Calculations on a Ga atom (with a share of the trapped electrons; neighbours O at 1.92, 1.93 and 1.94 Å; nearest metal Zn at 2.45 Å; 1.74 Å from the defect) at an O vacancy (charge 0; the missing O was bonded to 1 In, 1 Ga and 1 Zn; nearest metals Ga at 1.7 Å, Zn at 1.8 Å, Zn at 2.6 Å, In at 2.9 Å and Ga at 3.7 Å) in a-InGaZnO (In:Ga:Zn = 2:1:2) with LAK ΔSCF on r2SCAN geometries (remark: not checked against measurements; a learned potential made the glass) yield a core-level Ga 2p binding-energy shift (relative to its element's mean in the defect-free film) of -0.62 eV.
Calculations on Ta on Ga's site in zinc-blende GaP in F-43m (charge +2, atom: Ga with 4 P at 2.35 to 2.43 Å, 3.9 Å from the defect) with r2SCAN ΔSCF (remark: such values missed their lab check, which had only other elements; one k-point can split like atoms by about 0.3 eV) yield a core-level Ga 2p binding-energy shift (relative to the perfect crystal) of 0.62 eV, an initial-state part of the Ga 2p shift (relative to the perfect crystal) of 0.66 eV and a final-state (screening) part of the Ga 2p shift (relative to the perfect crystal) of -0.04 eV.
With r2SCAN ΔSCF on HSE06 geometries, we obtain for a Ga atom (bonded to 5 O at 1.85 to 2.14 Å; 3.0 Å from the defect's centre; 6.2 Å into the amorphous In3GaZn2O8 from the interface) at an O vacancy (charge +2; 6.8 Å into the amorphous In3GaZn2O8 from the interface) in a stack of amorphous Al2O3 on amorphous In3GaZn2O8 (remark: atoms' shifts narrowly missed their lab check; one small model of the interface; includes a wider rearrangement of the stack; an unsure alignment) a core-level Ga 2p binding-energy shift (relative to the same atom without the defect) of 0.03 eV.
Calculations on a Ga atom (neighbours O at 1.85, 1.87, 1.87 and 1.90 Å; nearest metal Ga at 3.09 Å; 2.34 Å from the defect) at an O vacancy (charge +2; the missing O was bonded to 1 In and 2 Ga; nearest metals Ga at 2.0 Å, Ga at 2.3 Å, In at 2.5 Å, Ga at 2.9 Å and Ga at 3.1 Å) in amorphous In-Ga oxide (In:Ga = 1:2) with r2SCAN ΔSCF (remark: not checked against measurements; a learned potential made the glass; without the cell's charged background, about 0.2 eV higher per unit of positive charge) yield a core-level Ga 2p binding-energy shift (relative to its element's mean in the defect-free film) of 0.53 eV.
With HSE06 ΔSCF on r2SCAN geometries, we obtain for the V_N–Sc_Ga complex in gallium(III) nitride (GaN) (charge +1, atom: Ga with 3 N at 1.92 to 1.95 Å, 2.0 Å from the defect) (remark: such values missed their lab check, which had only other elements) a core-level Ga 2p binding-energy shift (relative to the perfect crystal) of 0.66 eV.
With HSE06 ΔSCF on r2SCAN geometries, we obtain for a Ga atom (neighbours O at 1.81, 1.83, 1.91 and 1.95 Å; nearest metal Zn at 2.96 Å; 3.86 Å from the defect) at interstitial H (charge +1; as a hydroxyl; nearest metals Ga at 2.3 Å, Ga at 2.4 Å, Zn at 2.5 Å, Zn at 2.9 Å and Ga at 3.1 Å) in amorphous In-Ga-Zn oxide (In:Ga:Zn = 1:3:2) (remark: not checked against measurements; a learned potential made the glass; includes a lasting rearrangement of the glass; without the cell's charged background, about 0.2 eV higher per unit of positive charge) a core-level Ga 2p binding-energy shift (relative to its element's mean in the defect-free film) of 0.40 eV.
With r2SCAN ΔSCF, we obtain for a Ga atom (with a share of the trapped electrons; neighbours O at 1.85, 1.86 and 1.93 Å; nearest metal Ga at 2.47 Å; 4.62 Å from the defect) at interstitial H (charge -1; as a hydroxyl; nearest metals Ga at 2.5 Å, Ga at 2.7 Å, Ga at 3.1 Å, Ga at 3.3 Å and Ga at 3.3 Å) in amorphous GaZnO_x (Ga/Zn = 2/1) (remark: not checked against measurements; a learned potential made the glass; metals trap two of the electrons; includes a lasting rearrangement of the glass; without the cell's charged background, about 0.2 eV higher per unit of positive charge) a core-level Ga 2p binding-energy shift (relative to its element's mean in the defect-free film) of -0.27 eV.
Calculations on a Ga atom (neighbours O at 1.81, 1.82, 1.82 and 2.01 Å; nearest metal In at 2.85 Å; 2.9 Å from the defect) at an O vacancy (charge +2; the missing O was bonded to 1 In, 2 Ga and 1 Zn; nearest metals Zn at 2.4 Å, Ga at 2.5 Å, In at 2.8 Å, Ga at 2.9 Å and Ga at 3.5 Å) in a-InGaZnO (In:Ga:Zn = 3:2:1) with HSE06 ΔSCF on r2SCAN geometries (remark: not checked against measurements; a learned potential made the glass; without the cell's charged background, about 0.2 eV higher per unit of positive charge) yield a core-level Ga 2p binding-energy shift (relative to its element's mean in the defect-free film) of 0.57 eV.